Calculations on CoGaGe (F-43m) with DFT (PBEsol) yield a single-crystal elastic constant C44 of 50.02 GPa, a ν (Hill average) of 0.355, an aggregate compressional wave velocity VP of 5.082 km/s, a polycrystalline shear wave velocity of 2.411 km/s and an elastic Debye temperature θD of 331.9 K.

With r2SCAN meta-GGA, we obtain for the (11-20) surface of CsReCl6 (R-3, no. 148) (9.3 Å slab) a conduction band minimum below the vacuum level of 6.36 eV.

Calculations on the (010) surface of FeIrB (Fdd2, no. 43) (9.7 Å slab) with DFT (PBEsol) yield a N(E) within ~0.2 eV of EF of 0.660 states/eV per atom, a spin polarisation near the Fermi level of -35.31 % and a largest local spin magnetic moment μ_spin of 2.526 μB.

With BLYP, we obtain for LaIrAl3 (I4mm, no. 107) (remark: doubtful: it includes the strain energy of another functional's geometry) a formation enthalpy of -0.83 eV atom⁻¹.

Calculations on La6Ir2CoAu (R3, no. 146) with DFT (PBEsol) yield a N(E) within ~0.4 eV of EF of 0.801 states/eV per atom.

With r2SCAN meta-GGA, we obtain for a neutral Pt vacancy (next to 4 Ni and 8 Pt) in Pt6PdNi (P4/mmm) (32-atom cell) an average outward relaxation of the first-neighbor shell around the defect of -0.077 angstrom and a largest displacement magnitude among host-lattice atoms of 0.082 angstrom.

Calculations on a sulfur-on-selenium substitution (3-fold site) in ScSe5 (Cmcm, no. 63) (site fraction 1/30) with r2SCAN+D3(BJ) (remark: doubtful: the cells may differ in a second way, such as a distortion that only some of them made, so their differences needn't come from the stated change) yield a N(E) within ~0.4 eV of EF of 0.439 states/eV per atom.

Calculations on a neutral silicon-on-rhodium antisite in SrRh4Si3 (P4/mmm, no. 123) (32-atom cell, μi = μi(pure element)) with SevenNet-l3i5 (machine-learned potential) yield an E_f of 1.34 eV.

Calculations on LuScTa2O8 (P2, no. 3) with r2SCAN meta-GGA yield an elastic Debye temperature θD of 427.7 K.

Calculations on the (10-10) surface of Mo2CrRuN4 (P-3m1, no. 164) (4.9 Å slab) with HISS yield a work function of 5.32 eV.

With r2SCAN+SOC, we obtain for Sn substituting for Ge in stannite Cu2CdGeSe4 (I-42m) (1 in 8) (remark: doubtful: it includes the strain energy of another functional's geometry) a ΔE_sub of -0.20 eV.

With r2SCAN meta-GGA, we obtain for Sr9Al8SnSi18 (C2/m) (far pair) a N(E) within ~0.4 eV of EF of 0.187 states/eV per atom and a binding energy Eb of the defect pair (negative for attraction) of 0.104 eV.

With rVV10, we obtain for a neutral Se-on-Te antisite (site 2 of 2) in Pt5S5Se3Te2 (P3m1) (45-atom cell, from the pure elements) an E_f of -0.21 eV.

With EV93, we obtain for a silver-on-iridium substitution in Ti4MnIr (P4/mmm, no. 123) (site fraction 1/4) (remark: doubtful) a total spin magnetic moment of the cell of 3.304 μB.

With rVV10, we obtain for Hg substituting for Ga (site 1 of 6) in Ga2TeS (Cm) (1 in 18) a ΔE_sub of 1.42 eV.

With r2SCAN meta-GGA, we obtain for the (001) surface of IrSbP (P2_1/c, no. 14) (5.8 Å slab) a work function of 4.76 eV.